Computed values

- the gas-phase dissociative ionization e⁻ + Ru(CO)4(SMe2) → Ru(CO)4 + Me2S⁺ + 2 e⁻: ωB97M-V//ωB97X-D3(BJ) (remark: not checked against measurements) thermochemical reaction threshold ΔE(0 K) 9.63 eV
- H⁻ + IrCl⁺ ion-pair channel of gas-phase IrHCl under electron impact: ωB97M-V//ωB97X-D3(BJ) (remark: not checked against measurements) thermochemical reaction threshold ΔE(0 K) 11.09 eV
- RuCl₄ + O⁺ + 2e⁻ channel in the electron ionization of gas-phase RuOCl₄: PBE0-D3(BJ)//ωB97X-D3(BJ) (remark: not checked against measurements; a ground state's spin is unsure) thermochemical reaction threshold ΔE(0 K) 16.91 eV
- gas-phase dissociative electron attachment e⁻ + ZrF2(NMe2)2 → ZrF2(NMe2) + NMe2⁻: ωB97M-V//ωB97X-D3(BJ) (remark: not checked against measurements) thermochemical reaction threshold ΔE(0 K) 3.28 eV
- gas-phase dissociative electron attachment e⁻ + Zr(CF3)(OMe)3 → Zr(CF3)(OMe)2⁻ (rearranged) + OCH3: PBE0-D3(BJ)//ωB97X-D3(BJ) (remark: not checked against measurements) thermochemical reaction threshold ΔE(0 K) 1.82 eV
- gas-phase dissociative electron attachment e⁻ + AcOEt → CH3CHOC(O)CH3⁻ + H, parent molecule: ethyl acetate: CCSD(T)//ωB97X-D3(BJ) (remark: not checked against measurements) thermochemical reaction threshold ΔE(0 K) 3.72 eV
- electron-attachment-induced cleavage of vapor-phase GeBr₃I into neutral GeBr₃ and the atomic iodine anion: PBE0-D3(BJ)//ωB97X-D3(BJ) (remark: not checked against measurements) thermochemical reaction threshold ΔE(0 K) -0.57 eV
- the gas-phase dissociative electron attachment e⁻ + Pt(O2CH)2 → Pt(O2CH)⁻ (rearranged) + O2CH: ωB97M-V//ωB97X-D3(BJ) (remark: not checked against measurements) thermochemical reaction threshold ΔE(0 K) 2.56 eV
- the gas-phase dissociative ionization e⁻ + YCl2(NCO) → YCl(NCO) + Cl⁺ + 2 e⁻: ωB97M-V//ωB97X-D3(BJ) (remark: not checked against measurements) thermochemical reaction threshold ΔE(0 K) 18.34 eV
- gas-phase dissociative electron attachment e⁻ + Y(MeCp)2 → Y(MeCp) + MeCp⁻: B2GP-PLYP-D3(BJ)//ωB97X-D3(BJ) (remark: not checked against measurements; a ground state's spin is unsure) thermochemical reaction threshold ΔE(0 K) 2.54 eV
- the gas-phase dissociative electron attachment e⁻ + AlBrI → AlI + Br⁻: ωB97M-V//ωB97X-D3(BJ) (remark: not checked against measurements) thermochemical reaction threshold ΔE(0 K) -1.02 eV
- the gas-phase dissociative ionization e⁻ + WCl3(OH) → WCl2(OH)⁺ + Cl + 2 e⁻: CCSD(T)//ωB97X-D3(BJ) (remark: not checked against measurements; a ground state's spin is unsure) thermochemical reaction threshold ΔE(0 K) 11.37 eV
- the gas-phase dissociative electron attachment e⁻ + ZnMe(NiPr2) → ZnMe + NiPr2⁻: PBE0-D3(BJ)//ωB97X-D3(BJ) (remark: not checked against measurements) thermochemical reaction threshold ΔE(0 K) 2.32 eV
- dissociative (e,2e) reaction of gas-phase RhI leading to I⁺ and atomic Rh: PBE0-D3(BJ)//ωB97X-D3(BJ) (remark: not checked against measurements; includes a large, rough spin-orbit shift; a ground state's spin is unsure; an atom's spin-orbit lowering may be too small) thermochemical reaction threshold ΔE(0 K) 13.03 eV
- electron-attachment-induced cleavage of vapor-phase TiF₃Cl into neutral TiF₃ and the atomic chlorine anion: ωB97M-V//ωB97X-D3(BJ) (remark: not checked against measurements) thermochemical reaction threshold ΔE(0 K) 0.31 eV
- O⁻ + RhF₂⁺ ion-pair channel of gas-phase RhOF₂ under electron impact: ωB97M-V//ωB97X-D3(BJ) (remark: not checked against measurements; unsure, as CCSD(T) disagrees) thermochemical reaction threshold ΔE(0 K) 12.10 eV
- Cl-atom loss on electron ionization of gaseous ZnCl(NC₄H₈) (products: Zn(NC₄H₈)⁺ + Cl + 2 e⁻), ligand: pyrrolidino: ωB97M-V//ωB97X-D3(BJ) (remark: not checked against measurements) thermochemical reaction threshold ΔE(0 K) 11.63 eV
- gas-phase ion-pair formation e⁻ + AuMe(CNMe) → AuMe⁺ + CNMe⁻ (as loosely held pieces) + e⁻, CNMe: methyl isocyanide: ωB97M-V//ωB97X-D3(BJ) (remark: not checked against measurements) thermochemical reaction threshold ΔE(0 K) 11.24 eV
- ion-pair production in the gas phase (e + GeF₃(OH) → GeF₃⁺ + OH⁻ + e): CCSD(T)//ωB97X-D3(BJ) (remark: not checked against measurements) thermochemical reaction threshold ΔE(0 K) 12.81 eV
- gas-phase dissociative electron attachment e⁻ + CdMe2 → CdMe + CH3⁻: ωB97M-V//ωB97X-D3(BJ) (remark: not checked against measurements) thermochemical reaction threshold ΔE(0 K) 2.70 eV
- dissociative electron attachment to gas-phase Al(SiH₃)₂ producing Al(SiH₃)⁻ and SiH₃: B2GP-PLYP-D3(BJ)//ωB97X-D3(BJ) (remark: not checked against measurements) thermochemical reaction threshold ΔE(0 K) 1.06 eV
- gas-phase dissociative electron attachment e⁻ + GaMe(NH2) → Ga(NH2) + CH3⁻: ωB97M-V//ωB97X-D3(BJ) (remark: not checked against measurements) thermochemical reaction threshold ΔE(0 K) 1.01 eV
- gas-phase dissociative ionization e⁻ + BH(NEtMe) → B(NEtMe) + H⁺ + 2 e⁻: r2SCAN-D4//ωB97X-D3(BJ) (remark: not checked against measurements) thermochemical reaction threshold ΔE(0 K) 16.86 eV
- the gas-phase dissociative electron attachment e⁻ + BH3(OH2) → BH2(OH2) + H⁻: CCSD(T)//ωB97X-D3(BJ) (remark: not checked against measurements) thermochemical reaction threshold ΔE(0 K) 3.66 eV
- electron-attachment-induced cleavage of vapor-phase GeFBr₃ into neutral GeFBr₂ and the atomic bromine anion: B2GP-PLYP-D3(BJ)//ωB97X-D3(BJ) (remark: not checked against measurements) thermochemical reaction threshold ΔE(0 K) -0.06 eV
- dissociative electron attachment to gas-phase MoOBr₄ yielding MoOBr₃⁻ + Br: B2GP-PLYP-D3(BJ)//ωB97X-D3(BJ) (remark: not checked against measurements) thermochemical reaction threshold ΔE(0 K) -1.35 eV
- gas-phase dissociative ionization e⁻ + FeCpMe(CO) → FeCpMe + CO⁺ + 2 e⁻: r2SCAN-D4//ωB97X-D3(BJ) (remark: not checked against measurements; a structure keeps a stray imaginary mode) thermochemical reaction threshold ΔE(0 K) 15.27 eV
- gas-phase dissociative ionization e⁻ + C6H6 → Ph⁺ + H + 2 e⁻, parent molecule: benzene: r2SCAN-D4//ωB97X-D3(BJ) thermochemical reaction threshold ΔE(0 K) 12.80 eV
- gas-phase dissociative ionization e⁻ + ZnMe(Me-amd) → Zn(Me-amd)⁺ + CH3 + 2 e⁻, Me-amd: N,N'-dimethylacetamidinato: B2GP-PLYP-D3(BJ)//ωB97X-D3(BJ) (remark: not checked against measurements) thermochemical reaction threshold ΔE(0 K) 9.58 eV
- F-atom loss on electron ionization of gaseous SOF₃ (products: SOF₂⁺ + F + 2 e⁻): ωB97M-V//ωB97X-D3(BJ) (remark: not checked against measurements) thermochemical reaction threshold ΔE(0 K) 13.10 eV
- electron-attachment-induced cleavage of vapor-phase WHF₂ into neutral WF₂ and the atomic hydrogen anion: r2SCAN-D4//ωB97X-D3(BJ) (remark: not checked against measurements; a ground state's spin is unsure) thermochemical reaction threshold ΔE(0 K) 2.25 eV
- S⁻ + CH₂⁺ ion-pair channel of gas-phase H₂CS under electron impact: r2SCAN-D4//ωB97X-D3(BJ) (remark: not checked against measurements) thermochemical reaction threshold ΔE(0 K) 13.81 eV